| crystal | symmetry | theory | result |
|---|---|---|---|
| Li3OsBr8 | C222 | r²SCAN+rVV10 | mean Os spin moment together with the spin it induces in its surroundings 3 Bohr magnetons |
| Bi2CoTiO6 | R3 | r²SCAN+U | mean Co spin moment together with the spin it induces in its surroundings 3 Bohr magnetons |
| GdSeI | Pmmn | r²SCAN+rVV10 | mean Gd spin moment together with the spin it induces in its surroundings 7 Bohr magnetons |
| tetragonal B2CCo2Pr | I4/mmm, tetragonal | r2SCAN | mean Co spin moment together with the spin it induces in its surroundings 0.94 Bohr magnetons |
| NiPdF<sub>6</sub> | Fm-3m | r²SCAN+U | mean Ni spin moment together with the spin it induces in its surroundings 2 Bohr magnetons |
| Ca<sub>2</sub>ZnFeO<sub>6</sub> | R-3 | r2SCAN | mean Fe spin moment together with the spin it induces in its surroundings 3.98 Bohr magnetons |
| GdSiO | R-3m | r2SCAN | mean Gd spin moment together with the spin it induces in its surroundings 7 Bohr magnetons |
| trirutile-type Li<sub>2</sub>MoF<sub>6</sub> | P4<sub>2</sub>/mnm | r²SCAN+U | mean Mo spin moment together with the spin it induces in its surroundings 2 Bohr magnetons |
| GdMoO<sub>4</sub>Cl | C2/m | r2SCAN | mean Gd spin moment together with the spin it induces in its surroundings 7 Bohr magnetons |
| CrN | Cmcm | r2SCAN | mean Cr spin moment together with the spin it induces in its surroundings 2.46 Bohr magnetons |
| EuICl | Pnma | r²SCAN+U | mean Eu spin moment together with the spin it induces in its surroundings 6.97 Bohr magnetons |
| Mg30NiFeO32 | P4/mmm | r2SCAN | mean Ni spin moment together with the spin it induces in its surroundings 1.93 Bohr magnetons; mean Fe spin moment together with the spin it induces in its surroundings 3.92 Bohr magnetons |
| CsGdZnS3 | Cmcm | r²SCAN+rVV10 | mean Gd spin moment together with the spin it induces in its surroundings 7 Bohr magnetons |
| SnRuSbO6 | P42nm | r2SCAN | mean Ru spin moment together with the spin it induces in its surroundings 1 Bohr magnetons |
| SrCoF<sub>5</sub> | C2/c | r²SCAN+U | mean Co spin moment together with the spin it induces in its surroundings 4 Bohr magnetons |
| YFe<sub>2</sub>Si<sub>2</sub> | I4/mmm | r2SCAN | mean Fe spin moment together with the spin it induces in its surroundings 2.51 Bohr magnetons |